DFT results

Q: What does GGA-PBEsol give for hexagonal Ti$_4$CuInN$_2$ (#187)?
A: The C$_{33}$ is 270.5 GPa, the C$_{44}$ is 38.06 GPa, the Hill-averaged Poisson ratio is 0.318, the v$_L$ (polycrystal) is 6.258 km s⁻¹, the aggregate shear-wave velocity V$_S$ is 3.233 km s⁻¹ and the Debye temperature Θ$_D$ from the average sound velocity is 457.4 K.

Task: estimate the GGA-PBEsol result for tetragonal FePdP (#129).
Answer: C$_{33}$ 353.3 GPa, C$_{44}$ 37.52 GPa, largest local magnetic moment (spin contribution) 0.000 μ_B, Hill-averaged Poisson ratio 0.367, v$_L$ (polycrystal) 5.756 km s⁻¹ and aggregate shear-wave velocity V$_S$ 2.637 km s⁻¹

Task: estimate the GGA-PBEsol result for tetragonal BeCu$_2$GeTe$_4$ (#121).
Answer: C$_{33}$ 82.76 GPa, C$_{44}$ 35.56 GPa, Hill-averaged Poisson ratio 0.306, v$_L$ (polycrystal) 3.956 km s⁻¹, aggregate shear-wave velocity V$_S$ 2.092 km s⁻¹ and Debye temperature Θ$_D$ from the average sound velocity 237.8 K

Task: estimate the BLYP result for tetragonal BaLa$_2$O$_2$ (#139) (remark: doubtful: it relaxed to a cell whose proportions differ from the given one's by over 8%).
Answer: C$_{33}$ 27.55 GPa, C$_{44}$ 5.89 GPa and Hill-averaged Poisson ratio 0.284

Q: What does GGA-PBEsol give for Mg2IrPtCu4 (I4/mmm)?
A: The C$_{33}$ is 211.2 GPa, the C$_{44}$ is 103.6 GPa, the Hill-averaged Poisson ratio is 0.307, the v$_L$ (polycrystal) is 4.799 km s⁻¹, the aggregate shear-wave velocity V$_S$ is 2.531 km s⁻¹ and the Debye temperature Θ$_D$ from the average sound velocity is 355.8 K.

Q: What does GGA-PBEsol give for SrAg5Ga (I-4m2)?
A: The C$_{33}$ is 148.0 GPa, the C$_{44}$ is 16.64 GPa, the Hill-averaged Poisson ratio is 0.381, the v$_L$ (polycrystal) is 3.536 km s⁻¹, the aggregate shear-wave velocity V$_S$ is 1.549 km s⁻¹ and the Debye temperature Θ$_D$ from the average sound velocity is 194.2 K.

Q: What does GGA-PBEsol give for hexagonal Zr$_2$TiC (#187)?
A: The C$_{33}$ is 193.9 GPa, the C$_{44}$ is 38.71 GPa, the Hill-averaged Poisson ratio is 0.294, the v$_L$ (polycrystal) is 5.796 km s⁻¹, the aggregate shear-wave velocity V$_S$ is 3.133 km s⁻¹ and the Debye temperature Θ$_D$ from the average sound velocity is 407.6 K.

Task: estimate the GGA-PBEsol result for tetragonal InP (#136).
Answer: C$_{33}$ 118.8 GPa, C$_{44}$ 23.98 GPa, Hill-averaged Poisson ratio 0.345, Vickers hardness (empirical model) 3.198 GPa, v$_L$ (polycrystal) 4.448 km s⁻¹ and aggregate shear-wave velocity V$_S$ 2.166 km s⁻¹
In the lab, InP (F-43m) shows a longitudinal speed of sound of 5.13 km/s. In the lab, InP (cubic, F-43m) shows a Knoop hardness of 430 kgf/mm². In the lab, InP (zincblende, F-43m) shows a Poisson's ratio of 0.37 (single crystal, 300 K, stress and strain within (111) plane, derived from measured elastic constants, ultrasound velocity) and a transverse speed of sound of 3.103 km/s (300 K, one of two shear modes).

Q: What does GGA-PBEsol give for trigonal LaAu$_2$AgGa$_2$ (#164)?
A: The C$_{33}$ is 116.1 GPa, the C$_{44}$ is 30.32 GPa, the direction-averaged Drude plasma frequency is 4.923 eV, the free-carrier plasma energy in the ab plane is 5.541 eV, the bare c-axis plasma frequency ω$_p$,c is 3.362 eV and the bulk resistivity × MFP, directional mean is 12.88 10⁻¹⁶ Ω m².

Q: What does GGA-PBEsol give for tetragonal Mg$_2$La$_2$Sb$_2$N (#139)?
A: The C$_{33}$ is 142.8 GPa, the C$_{44}$ is 24.69 GPa, the Hill-averaged Poisson ratio is 0.248, the v$_L$ (polycrystal) is 4.472 km s⁻¹, the aggregate shear-wave velocity V$_S$ is 2.588 km s⁻¹ and the Debye temperature Θ$_D$ from the average sound velocity is 299.0 K.

Q: What does HSE give for trigonal SrLaAg$_2$P$_2$ (#164)?
A: The C$_{33}$ is 90.72 GPa, the C$_{44}$ is 35.23 GPa, the Hill-averaged Poisson ratio is 0.263, the v$_L$ (polycrystal) is 4.526 km s⁻¹, the aggregate shear-wave velocity V$_S$ is 2.567 km s⁻¹ and the Debye temperature Θ$_D$ from the average sound velocity is 299.0 K.

Task: estimate the GGA-PBEsol result for hexagonal Hf$_2$Ta$_2$Al$_3$ (#191).
Answer: C$_{33}$ 242.5 GPa, C$_{44}$ 62.14 GPa, Hill-averaged Poisson ratio 0.261, v$_L$ (polycrystal) 4.898 km s⁻¹, aggregate shear-wave velocity V$_S$ 2.787 km s⁻¹ and Debye temperature Θ$_D$ from the average sound velocity 356.2 K

Task: estimate the GGA-PBEsol result for rhombohedral GaAl$_2$BAs$_4$ (#160).
Answer: C$_{33}$ 175.7 GPa, C$_{44}$ 39.99 GPa, Hill-averaged Poisson ratio 0.263, Vickers hardness (empirical model) 6.733 GPa, v$_L$ (polycrystal) 5.609 km s⁻¹ and aggregate shear-wave velocity V$_S$ 3.183 km s⁻¹

Q: What does r²SCAN give for trigonal TlInRuH$_6$ (#149)?
A: The C$_{33}$ is 51.38 GPa, the C$_{44}$ is 12.94 GPa, the Hill-averaged Poisson ratio is 0.319, the v$_L$ (polycrystal) is 3.338 km s⁻¹, the aggregate shear-wave velocity V$_S$ is 1.722 km s⁻¹ and the Debye temperature Θ$_D$ from the average sound velocity is 246.4 K.

Task: estimate the GGA-PBEsol result for tetragonal TaW$_5$Ti$_2$ (#139).
Answer: C$_{33}$ 347.4 GPa, C$_{44}$ 63.35 GPa, Hill-averaged Poisson ratio 0.370, v$_L$ (polycrystal) 4.670 km s⁻¹, aggregate shear-wave velocity V$_S$ 2.121 km s⁻¹ and Debye temperature Θ$_D$ from the average sound velocity 283.9 K

Task: estimate the HSE result for Ti5Fe (P4/mmm).
Answer: C$_{33}$ 203.4 GPa, C$_{44}$ 90.70 GPa, Hill-averaged Poisson ratio 0.267, v$_L$ (polycrystal) 6.790 km s⁻¹, aggregate shear-wave velocity V$_S$ 3.826 km s⁻¹ and Debye temperature Θ$_D$ from the average sound velocity 506.4 K